First-principles data

Within vdW-DF-cx, Al4TeS5 (P1) (remark: doubtful: it includes the strain energy of another functional's geometry) is found to have an excess enthalpy over a mechanical mixture of Cc Al2Te3 and Cc Al2S3 of 26.95 meV per atom.